Calculated properties

Q: What does HSE06 give for Al4Ge2LaNi in #166 ((0001) in-plane biaxial strain of -2%)?
A: The calculated band gap is 0.00 eV.

Q: What does HISS give for GaNaS2 in #140?
A: The calculated band gap is 4.20 eV.